Computed values

| Crystal | Space group | Method | Remark | Result |
|---|---|---|---|---|
| Ni1 O6 S1 Sr1 | P312, trigonal | LDA | - | C13 78.04 GPa; C33 187.6 GPa; C44 56.70 GPa; Poisson's ratio (Voigt–Reuss–Hill average) 0.293; longitudinal wave speed cL in a polycrystal 7.107 km/s; transverse wave speed cT in a polycrystalline solid 3.845 km/s |
| Hf2 Ni1 Zr1 | P4/mmm, tetragonal | GGA-PBEsol | - | C13 100.1 GPa; C33 165.4 GPa; C44 67.73 GPa; unscreened plasma energy averaged over polarisation directions 4.210 eV; intraband plasma frequency ωp (E ∥ ab) 4.217 eV; c-axis unscreened plasma energy 4.196 eV |
| Al2 Ru1 Ti1 | P4/mmm, tetragonal | r²SCAN | - | C13 110.2 GPa; C33 197.7 GPa; C44 111.5 GPa; Poisson's ratio (Voigt–Reuss–Hill average) 0.250; longitudinal wave speed cL in a polycrystal 6.939 km/s; transverse wave speed cT in a polycrystalline solid 4.006 km/s |
| Mg3CdSe2Te2 | R3m | GGA-PBEsol | - | C13 29.16 GPa; C33 68.65 GPa; C44 11.37 GPa; Poisson's ratio (Voigt–Reuss–Hill average) 0.356; longitudinal wave speed cL in a polycrystal 3.798 km/s; transverse wave speed cT in a polycrystalline solid 1.797 km/s |
| Ga1 Se2 Y1 | R-3m, rhombohedral | WC | - | C13 29.81 GPa; C33 76.73 GPa; C44 36.08 GPa; Poisson's ratio (Voigt–Reuss–Hill average) 0.235; longitudinal wave speed cL in a polycrystal 4.050 km/s; transverse wave speed cT in a polycrystalline solid 2.385 km/s |
| Bi2 Lu1 Na1 O6 | R3, rhombohedral | GGA-PBEsol | - | C13 67.26 GPa; C33 122.5 GPa; C44 46.19 GPa; Poisson's ratio (Voigt–Reuss–Hill average) 0.308; longitudinal wave speed cL in a polycrystal 4.474 km/s; transverse wave speed cT in a polycrystalline solid 2.355 km/s |
| ordered Mg0.25Cd0.25Zn0.5Te | R3m, rhombohedral | GGA-PBEsol | - | C13 28.01 GPa; C33 79.30 GPa; C44 13.76 GPa; Poisson's ratio (Voigt–Reuss–Hill average) 0.329; longitudinal wave speed cL in a polycrystal 3.530 km/s; transverse wave speed cT in a polycrystalline solid 1.781 km/s |
| Ga2 Ni1 Y1 | R-3m, rhombohedral | GGA-PBEsol | - | C13 57.12 GPa; C33 136.9 GPa; C44 58.93 GPa; unscreened plasma energy averaged over polarisation directions 4.556 eV; intraband plasma frequency ωp (E ∥ ab) 5.193 eV; c-axis unscreened plasma energy 2.889 eV |
| Ba1 H1 Li1 O1 | P4/nmm, tetragonal | GGA-PBEsol | - | C13 20.97 GPa; C33 117.8 GPa; C44 28.79 GPa; Poisson's ratio (Voigt–Reuss–Hill average) 0.241; longitudinal wave speed cL in a polycrystal 4.711 km/s; transverse wave speed cT in a polycrystalline solid 2.751 km/s |
| Al1 Br1 Hg1 S1 | P3m1, trigonal | rVV10 | - | C13 7.41 GPa; C33 29.34 GPa; C44 4.43 GPa; Poisson's ratio (Voigt–Reuss–Hill average) 0.293 |
| ordered Rb0.5Na0.5MgAs | P4mm, tetragonal | GGA-PBEsol | - | C13 14.69 GPa; C33 22.43 GPa; C44 9.34 GPa; Poisson's ratio (Voigt–Reuss–Hill average) 0.244; longitudinal wave speed cL in a polycrystal 3.623 km/s; transverse wave speed cT in a polycrystalline solid 2.108 km/s |
| Co3 Pt1 Sc2 | R-3m, rhombohedral | GGA-PBEsol | - | C13 108.8 GPa; C33 250.3 GPa; C44 81.31 GPa; maximum atom-resolved spin moment 1.079 μB; Poisson's ratio (Voigt–Reuss–Hill average) 0.311; longitudinal wave speed cL in a polycrystal 5.387 km/s |
| Ge2 S2 Te1 Zn1 | P3m1, trigonal | r²SCAN | doubtful: it relaxed to a cell whose proportions differ from the given one's by over 8% | C13 10.67 GPa; C33 8.32 GPa; C44 3.92 GPa; Poisson's ratio (Voigt–Reuss–Hill average) 0.292; longitudinal wave speed cL in a polycrystal 2.791 km/s; transverse wave speed cT in a polycrystalline solid 1.512 km/s |
| Cd6 Te7 Zn1 | R3m, rhombohedral | GGA-PBEsol | - | C13 28.64 GPa; C33 71.72 GPa; C44 13.03 GPa; Poisson's ratio (Voigt–Reuss–Hill average) 0.342; longitudinal wave speed cL in a polycrystal 3.264 km/s; transverse wave speed cT in a polycrystalline solid 1.600 km/s |
| ordered CsLiTe0.75Se0.25 | I4mm, tetragonal | GGA-PBEsol | - | C13 11.14 GPa; C33 26.15 GPa; C44 7.18 GPa; Poisson's ratio (Voigt–Reuss–Hill average) 0.252; longitudinal wave speed cL in a polycrystal 2.659 km/s; transverse wave speed cT in a polycrystalline solid 1.531 km/s |
| Ru2 Sc1 Zr1 | P4/mmm, tetragonal | HSE | - | C13 89.80 GPa; C33 338.1 GPa; C44 71.04 GPa; Poisson's ratio (Voigt–Reuss–Hill average) 0.279; longitudinal wave speed cL in a polycrystal 5.975 km/s; transverse wave speed cT in a polycrystalline solid 3.306 km/s |